Simulation summary

Task: estimate the RPA+rSE@PBEsol//r2SCAN+rVV10 result for H2O adsorbed on α-cristobalite SiO2(101) with 2.4 OSiMe3 and 2.4 OH per nm² (coverage 0.61 per nm², intact) (remark: not checked against measurements; one of several forms of this termination).
Answer: E_slab+ads − E_slab − E_ads,free -0.76 eV

Q: What does HSE06-D3//r2SCAN+rVV10 give for Ta(NMe2)5 adsorbed on Si(110), with one H on each top Si atom (intact molecule, surface coverage 0.80 nm^-2) (remark: not checked against measurements)?
A: The E_slab+ads − E_slab − E_ads,free is -0.79 eV.